{"formula": "ScTa2(P2O7)3", "sg": "No. 14", "xc": "DFT (r2SCAN)", "oxygen 2p occupation number per atom": 4.7, "DOS-weighted average of E − E_F over occupied O 2p states [eV]": -6.98}
{"formula": "K3Bi5(PO4)6", "sg": "No. 15", "xc": "DFT (r2SCAN)", "phosphorus 3p occupation number per atom": 1.0, "occupied P 3p band center relative to the valence band maximum [eV]": -4.95, "oxygen 2p occupation number per atom": 5.0, "occupied O 2p band center relative to the valence band maximum [eV]": -2.77}
{"formula": "Tl2PbCeSe4", "sg": "No. 10", "xc": "r2SCAN+rVV10", "thallium 6s occupation number per atom": 1.9, "occupied Tl 6s band center relative to the valence band maximum [eV]": -4.69, "thallium 6p occupation number per atom": 1.0, "lead 6s occupation number per atom": 1.9, "occupied Pb 6s band center relative to the valence band maximum [eV]": -7.12, "lead 6p occupation number per atom": 1.6}
{"formula": "Ba2GaGeAs", "sg": "No. 11", "xc": "r2SCAN+rVV10", "barium 5p occupation number per atom": 6.0, "DOS-weighted average of E − E_F over occupied Ba 5p states [eV]": -13.68, "gallium 4s occupation number per atom": 1.2, "DOS-weighted average of E − E_F over occupied Ga 4s states [eV]": -6.74, "gallium 4p occupation number per atom": 2.2, "germanium 4s occupation number per atom": 1.5}